1. TlGaSn2Se6 in P1: r²SCAN+rVV10 Debye mean of the sound speeds 1.43 km/s, highest sound speed in any direction 2.99 km/s, lowest sound speed in any direction 0.80 km/s, acoustic impedance of a polycrystal 14.1 MRayl, least lattice thermal conductivity at 300 K by Cahill's model 0.30 W/(m K)
2. tetragonal TlCaSr<sub>4</sub>Ge<sub>2</sub> in I4/mcm: r²SCAN (remark: the magnetic order is undecided) largest atomic moment 0.37 μB, magnetisation 0.00 T, size of the spin polarisation at Fermi level 0.0 %, lead of parallel spins over the best other order -2 meV per magnetic atom
3. orthorhombic NbBa<sub>3</sub>Sb<sub>3</sub>O in Pnma: HSE06 calculated band gap 1.18 eV
4. KCuSe in P63/mmc: r²SCAN+rVV10 with independent particles and HSE06's gap, at long wavelengths long-wave birefringence by independent particles 0.533, long-wave refractive index by independent particles 2.40
5. Sr2SnSe3 in Imm2: r²SCAN+rVV10 volume 29.7 Å³/atom
6. monoclinic BeSi<sub>2</sub>CN<sub>2</sub> in Cm: r²SCAN density 3.22 g/cm³, cohesive energy 5.98 eV/atom
7. orthorhombic BeThLaSi<sub>3</sub> in Imm2: r²SCAN phonon-limited resistivity at 300 K along the best direction in r2SCAN 13.94 μΩ cm, ratio of the highest to the lowest resistivity by direction in r2SCAN 1.69, phonon-limited resistivity at 77 K by Ziman's formula in r2SCAN 2.15 μΩ cm, Drude lifetime of the electrons at 300 K in r2SCAN 16.2 fs, plasma energy in r2SCAN 3.99 eV, resistivity at 300 K of a square wire 8 nm wide in r2SCAN 27.4 μΩ cm
8. vacancy-ordered double perovskite rubidium hexachlorotellurate(IV) in Fm-3m: r²SCAN+rVV10 calculated Kane energy of the transition across the least direct gap 1.64 eV
9. cubic Bi<sub>12</sub>PoO<sub>20</sub> in I23: r²SCAN energy of formation -1.24 eV/atom
10. hexagonal CuKS in P6<sub>3</sub>/mmc: r²SCAN+rVV10 energy of formation -0.84 eV/atom
11. SrNiPt2Al2 in Cmmm: r²SCAN density 9.45 g/cm³, energy above competing phases 28 meV/atom, cohesive energy 5.07 eV/atom, states at Fermi level 0.28 per eV per atom
12. RhZn2 in P4/mmm: r²SCAN energy of formation -0.35 eV/atom
13. cubic Ba<sub>3</sub>NaN in Pm-3m: r²SCAN volume 38.3 Å³/atom
14. orthorhombic BiBrCl<sub>2</sub> in Immm: r²SCAN+D4 density 4.65 g/cm³, energy above competing phases 52 meV/atom
15. Hg3ZrS2Cl6 in P21/c: a calculation of effective masses (r²SCAN on HSE06+D3's structure, without spin-orbit coupling) distance from the holes' edge to the other spin's 0.00 eV
16. MgRhGe in Pnma: r²SCAN energy of formation -0.60 eV/atom